Simulation summary

1. rhombohedral Mn2NbC2 [No. 166]: r2SCAN energy of formation -0.2 eV per atom
2. monoclinic PtY2Se4 [No. 14]: r2SCAN+rVV10 energy of formation -1.5 eV per atom
3. orthorhombic Fe4Lu2GeSiC2 [No. 51]: r2SCAN energy of formation -0.4 eV per atom
4. tetragonal MoHf3As6 [No. 129]: r2SCAN+rVV10 energy of formation -0.7 eV per atom